First-principles data

Cs2Hf12N15 (C2/m, #12) was studied in r2SCAN meta-GGA, where its net magnetic moment μ equals 0.00 μ_B/atom.
KSr2La2BiCu3O10 (P-1, #2) was studied in r2SCAN meta-GGA, where its net magnetic moment μ equals 0.00 μ_B/atom.
Within r2SCAN meta-GGA, CrFeSn4 (I422, #97) is found to have a net magnetic moment μ of 0.00 μ_B/atom.
Within r2SCAN meta-GGA, NaCdInI2Br2 (Pnma, #62) is found to have a net magnetic moment μ of 0.00 μ_B/atom.
SrSiAs2 (I-42d, #122) was studied in HSE06+D3, where its net magnetic moment μ equals 0.00 μ_B/atom.
VPt8 (I4/mmm, #139) was studied in DFT (PBEsol), where its net magnetic moment μ equals 0.00 μ_B/atom.
Within HSE06+D3, W2PO8F (C2, #5) is found to have a net magnetic moment μ of 0.00 μ_B/atom.
Within r²SCAN+D4, Ta3Se2 (I4/mmm, #139) is found to have a net magnetic moment μ of 0.00 μ_B/atom.
LaDyO2Cl2 (Pmma, #51) was studied in r²SCAN+rVV10 (remark: 4f moments left out), where its net magnetic moment μ equals 0.00 μ_B/atom.
Within HSE06 hybrid DFT, β-HfMo2O8 (C2/c) is found to have a net magnetic moment μ of 0.00 μ_B/atom.
Cs2Sn2O3 (R-3m, #166) was studied in r2SCAN meta-GGA, where its net magnetic moment μ equals 0.00 μ_B/atom.
Ba24PaZr2TcO32 (P4/mmm) was studied in r2SCAN meta-GGA (remark: the magnetic order is undecided), where its net magnetic moment μ equals 0.07 μ_B/atom.